{"formula": "BaSn(BO3)2", "sg": "R-3", "xc": "r2SCAN", "principal EFG component V_zz at the Ba site [×10²¹ V/m²]": -8.52, "Ba quadrupolar asymmetry parameter η_Q": 0.00, "Ba quadrupolar coupling magnitude [MHz]": 48.6, "highest nuclear quadrupole resonance frequency of barium [MHz]": 24.3, "principal EFG component V_zz at the Sn site [×10²¹ V/m²]": 1.02, "Sn quadrupolar asymmetry parameter η_Q": 0.00}
{"formula": "RbMnPuO6", "sg": "P312, no. 149", "xc": "r2SCAN", "volume per atom [A^3/atom]": 16.4}